* intermetallic CrNi₅(101) slab (P4/mmm), film thickness 9.5 Å: HSE06 theoretical band gap 0.00 eV
* CdC₄N₂H₄Cl₂ (C2/m): HISS theoretical band gap 4.45 eV
* Ta4Nb3 (R-3m), (0001) surface, 19.8 Å film: HSE06 theoretical band gap 0.00 eV
* intermetallic Ti₅Rh₄Pt(110) slab (P4/mmm), film thickness 8.2 Å: HSEsol theoretical band gap 0.00 eV
* rubidium manganese vanadium bromide (RbMnVBr₆) (P312), (112̄0)-oriented surface, film thickness 10.0 Å: vdW-DF-cx (remark: doubtful: the gap is so narrow that the bands may be crossed or inverted) theoretical band gap 0.02 eV
* magnesium cadmium sulfide (MgCdS₂) (Pna2₁), (010)-oriented surface, film thickness 12.2 Å: HSE12 theoretical band gap 3.86 eV
* CaZn2P2 (P-3m1), (10-11) surface, 12.3 Å film: HSE06@PBE theoretical band gap 1.85 eV
* intermetallic WFePt₂(110) slab (P4/mmm), film thickness 3.8 Å: HSEsol theoretical band gap 0.00 eV
* intermetallic MgCu₅(100) slab (C2/m), film thickness 7.8 Å: r2SCAN+D3(BJ)-ATM theoretical band gap 0.00 eV
* Ag₃AsSe₄ (Pmn2₁): HSE06 theoretical band gap 0.93 eV
* In₂PSb, thin film exposing the (110) face, thickness ~9 Å, N replacing the outermost P atoms: HSE06 theoretical band gap 1.00 eV
* Ge4SeTe3 (Pm): GW (G0W0@HSE06) (remark: doubtful) theoretical band gap 0.26 eV
* RuSnSe (P21/c): HSE06 theoretical band gap 0.00 eV
* SrLa2S2F4 (I4/mmm), (100) surface, 4.0 Å film: r²SCAN theoretical band gap 3.81 eV
* CaZrNb2O8 (I-4m2): QSGW theoretical band gap 6.18 eV
* FrRuF6 (R-3m): HSE06 theoretical band gap 3.83 eV
* intermetallic V₃PdCu (I4mm): HSEsol theoretical band gap 0.00 eV
* NiTeO4 (Imma), (110) surface, 4.3 Å film: PBEsol+DMFT (remark: not the ground state) theoretical band gap 2.63 eV
* intermetallic ScPtGa(010) slab (Pnma), film thickness 8.7 Å: HISS+SOC theoretical band gap 0.00 eV
* lutetium scandium vanadium oxide (LuScV₂O₈) (I4̄): HSE06 theoretical band gap 4.15 eV
* intermetallic CoPtNi₂Al₄ (P4mm): PBEsol theoretical band gap 0.00 eV
* SrLaAgIn, (110) film, about 8 Å thick, with Al for the outermost In: HSE06 theoretical band gap 0.00 eV
* Mn4CuS8 (F-43m), (001) surface, 13.8 Å film: HSE06 (remark: not the ground state) theoretical band gap 0.00 eV
* strontium palladium antimonide (SrPd₂Sb) (Pnma), (010)-oriented surface, film thickness 10.6 Å: LDA theoretical band gap 0.00 eV